DFT results

Compound  Case  Method  Remark  Result
amorphous Al2O3 between TiN(001) electrodes  N atom (bonded to 5 Ti at 2.08 to 2.27 Å and 1 Al at 2.25 Å; in the electrode's outer plane) in a stack  r2SCAN ΔSCF  atoms' shifts narrowly missed their lab check; one small model of the interface; the stack has a lower, rebuilt form  XPS binding energy of N 1s with respect to the Fermi level, calibrated to a single experimental line 397.00 eV; ΔE_B(N 1s) relative to the mean line inside the electrode -0.13 eV
first transition state in the aqueous cleavage of the B-O bond of B(OH)2-OSi(OH)3 (a cluster model of borosilicate glass) by water (helped by HF)  3 further explicit waters, etchant at 1 mol/L, associative path; at this point: B-O forms  B3LYP-D4/C-PCM  -  B–O distance to the leaving group 1.399 Å; absolute value of the imaginary frequency 227 cm⁻¹; bond-forming B–O distance 1.948 Å; angle of the bond being formed to the leaving-group bond 99 degrees
Si4O5N2 in non-crystalline form  one CH4 molecule, at one cell's bottleneck, in a ring of 6 Si, 1 N and 5 O atoms, centred 1.97 Å from the nearest atom of the undisturbed glass, closest contact H to N 2.04 Å, at the transition state  r2SCAN+rVV10  a learned potential made the glass  highest harmonic normal-mode frequency of the gas species with the glass network fixed 3360 cm⁻¹; harmonic wavenumber ν̃ of the 2nd highest guest mode in a rigid glass matrix 3310 cm⁻¹; 3rd highest harmonic eigenfrequency of the guest with the glass immobilised 3240 cm⁻¹; 4th highest harmonic frequency of the guest (host atoms fixed) 3130 cm⁻¹; 5th highest harmonic frequency of the guest (host atoms fixed) 1650 cm⁻¹; 6th highest harmonic frequency of the guest (host atoms fixed) 1520 cm⁻¹
GaN (10-10) surface, otherwise clean  reaction H2(g) + CH3* → H* + CH4(g) (exchange with a surface group; the molecule's H atom bonds to the surface group's C atom, and the rest of the molecule stays on the surface) at a surface Ga atom, H on an adjacent N, 1.32 nm² surface cell  ωB97M-V//r2SCAN+rVV10  not checked against measurements  activation barrier from the adsorbed state 1.38 eV; TS energy vs. separated reactants 1.19 eV; backward barrier from the adsorbed products 1.14 eV; overall kinetic barrier for reaction and desorption (largest cumulative climb between any state and a later one) 1.38 eV
nonpolar orthorhombic Pbcn Hf0.5Zr0.5O2 co-doped with 3.12% Ta on the cation sublattice and 1.56% N on the anion sublattice  zero stress, one Zr16Hf15TaO63N special quasirandom structure (SQS)  r2SCAN+rVV10  -  average volume per cation 36.60 Å3
amorphous Si3N4 with 4.3×10¹⁴ cm⁻² NH2 and 4.3×10¹⁴ cm⁻² NH  reaction N-H* + Hf(OiPr)4 → N-Hf(OiPr)3* + iPrOH (Hf(OiPr)4 = tetraisopropoxohafnium) at a full inhibitor layer of acetylacetone (enol) (bound by Hacac + NH2* → C5H7O2* + NH3; 3.4 per nm²), 10 Pa gas pressure, 1.16 nm² cell  transition-state theory on rev-vdW-DF2//r2SCAN+rVV10  not checked against measurements; crowded by its periodic images; from a constrained structure, not a true saddle; its edge-sharing tetrahedra may be unusually reactive; one patch of a glass that a learned potential made; the final products' energy is unknown; the slab has a lower form; with estimated vibrations  log10(r_net / s⁻¹) per site at 150 °C, competing reactions neglected -59.4; log10(r_net / s⁻¹) per site at 250 °C, competing reactions neglected -49.3; log10(r_net / s⁻¹) per site at 350 °C, competing reactions neglected -42.3
amorphous oxide of In and Ga in the atomic ratio 2:1  O atom (of a hydroxyl; neighbours In at 2.08 Å (which has 6 O), In at 2.18 Å (5 O); H at 0.995 Å; 1.0 Å from the defect) at interstitial H (charge -1; as a hydroxyl; nearest metals In at 2.5 Å, Ga at 2.5 Å, In at 2.6 Å, In at 2.6 Å and In at 2.9 Å)  HSE06 on r2SCAN geometries  such values missed their lab check; a learned potential made the glass; it may ionize in a larger cell; metals trap two of the electrons, and in HSE06 such forms are almost never as stable as charge +1; includes a lasting rearrangement of the glass  ¹⁷O NMR quadrupolar coupling parameter C_Q -4.10 MHz; EFG asymmetry parameter η 0.78
(3-aminopropyl)triethoxysilane adsorbed on amorphous Si2N2O with 1.7 NH2, 3.4 OH and 3.4 NH per nm²  intact molecule, surface coverage 0.85 nm^-2  r2SCAN+rVV10  one small patch, and a learned potential made the glass; the surface is metastable, as it has a lower form  adsorbate charge state from Bader charge analysis (net charge, electron gain negative) 0.10 e; vacuum level shift upon adsorption -0.70 eV
amorphous indium gallium zinc oxide with an atomic ratio of In:Ga:Zn = 10:1:1  O atom (bonded to 3 In; 3.66 Å from the defect) at an O vacancy (charge 0; the missing O was bonded to 3 In; nearest metals In at 1.3 Å, In at 1.9 Å, In at 2.5 Å, In at 3.6 Å and In at 3.6 Å)  LAK on r2SCAN geometries  such values missed their lab check; a learned potential made the glass; includes a lasting rearrangement of the glass  ¹⁷O NMR quadrupolar coupling parameter C_Q 4.01 MHz
isolated neutral Pd–Cd atom pair  most stable electronic state found, E = 0 for the dissociated atoms  scalar-relativistic LDA  not checked against measurements  pair potential V(r) at r = 0.35 Å 8582.1 eV; pair potential V(r) at r = 0.4 Å 5893.9 eV; pair potential V(r) at r = 0.45 Å 4234.2 eV; pair potential V(r) at r = 0.5 Å 3141.3 eV; pair potential V(r) at r = 0.6 Å 1790.0 eV; pair potential V(r) at r = 0.7 Å 1019.1 eV
reaction Mo(C2H4)(CO)(g) + e⁻ → Mo(CO)⁺(g) + C2H4(g) + 2e⁻  -  r2SCAN-D4//ωB97X-D3(BJ)  not checked against measurements; a ground state's spin is unsure  0 K thermochemical threshold energy 8.34 eV
solution-phase reaction CH3C(O)OOH + SiH2F(GeH3) → CH3COOH + SiH2F(OGeH3) (solvent: water)  un-ionized molecules at 1 M in pure water, without explicit solvation  r2SCAN-D4/SMD//B3LYP-D4  checked against only a few measurements  G(products) − G(reactants) at 25 °C -449.0 kJ/mol